First-principles data

Ge₂Zn₃O₅ (Cm, #8) by GGA-PBEsol → hole mass (harmonic mean over directions) 1.814 m_e, shear modulus (Hill average) 17.62 GPa, Young's modulus (Hill average) 45.24 GPa, Poisson's ratio (Hill average) 0.284, longitudinal speed of sound in a polycrystal 3.316 km/s
NaCd₂AlSe₃S (Cm, #8) by r²SCAN (remark: doubtful) → hole mass (harmonic mean over directions) 0.751 m_e
SnSiO3 (R-3) by LDA → hole mass (harmonic mean over directions) 0.494 m_e
SrPbF₆ (R-3, #148) by SG4 (remark: doubtful) → hole mass (harmonic mean over directions) 7.880 m_e
RbK₂Cu₃As₂ (R-3m, #166) by GGA-PBEsol → hole mass (harmonic mean over directions) 0.738 m_e, shear modulus (Hill average) 14.55 GPa, Young's modulus (Hill average) 37.09 GPa, elastic constant C11 46.23 GPa, elastic constant C12 14.09 GPa, elastic constant C13 19.38 GPa
CaBeSbH (P3m1, #156) by AM05 → hole mass (harmonic mean over directions) 0.535 m_e
Mg₂AgAlTe₄ (I-42m, #121) by GGA-PBEsol → hole mass (harmonic mean over directions) 0.380 m_e, shear modulus (Hill average) 13.68 GPa, Young's modulus (Hill average) 37.01 GPa, elastic constant C11 53.70 GPa, elastic constant C12 36.49 GPa
Li₂HfCl₆ (R-3, #148) by LDA → hole mass (harmonic mean over directions) 1.053 m_e, shear modulus (Hill average) 12.49 GPa, Young's modulus (Hill average) 31.40 GPa, elastic constant C11 56.28 GPa, elastic constant C12 16.06 GPa
BaSrSn₂Te₄ (P2/m, #10) by WC → hole mass (harmonic mean over directions) 0.263 m_e
In₂Ga₄NP₄As (P1, #1) by HSE06 → hole mass (harmonic mean over directions) 0.257 m_e, energy of mixing from In6NP4As and Ga6NP4As in the R3 structure -6.404 meV/atom
CdHgZn₄Te₆ (P3m1, #156) by GGA-PBEsol → hole mass (harmonic mean over directions) 0.165 m_e, shear modulus (Hill average) 19.05 GPa, Young's modulus (Hill average) 50.24 GPa, elastic constant C11 71.72 GPa, elastic constant C12 34.77 GPa
K₂SnH₆ (P-3m1, #164) by r2SCAN+D3(BJ) → hole mass (harmonic mean over directions) 0.765 m_e